With r2SCAN, we obtain for SrAl2TiO6 in I-42m a lowest ω_opt(Γ) (< 0 if imaginary) of -319.6 cm⁻¹.

Calculations on PtNiCu2 in C2/m (at a pressure of 1.5 GPa) with PET-OMat-S (machine-learned potential) yield a lowest ω_opt(Γ) (< 0 if imaginary) of 107.3 cm⁻¹.

With PBEsol, we obtain for Zn4S3Se in P3m1 (at a pressure of 3 GPa) a lowest ω_opt(Γ) (< 0 if imaginary) of 46.66 cm⁻¹.

With vdW-DF2, we obtain for LaAu in Cmcm (remark: doubtful: the pseudopotential, basis or grid may have caused an error) a lowest ω_opt(Γ) (< 0 if imaginary) of 51.59 cm⁻¹.

Calculations on cubic La2O3 in Ia-3 with PBEsol yield a lowest ω_opt(Γ) (< 0 if imaginary) of 75.45 cm⁻¹.

Calculations on B4 MgO (+3% isotropic strain within the (11-20) plane) with MACE-MPA-0 (machine-learned potential) yield a lowest ω_opt(Γ) (< 0 if imaginary) of 164.8 cm⁻¹.

With MACE-MPA-0 (machine-learned potential), we obtain for Mg2SSe in P4/mmm (+1.5% uniaxial strain along [110]) a lowest ω_opt(Γ) (< 0 if imaginary) of 79.02 cm⁻¹.

With PBEsol, we obtain for Cs2PdF6 in Fm-3m a lowest ω_opt(Γ) (< 0 if imaginary) of 60.11 cm⁻¹.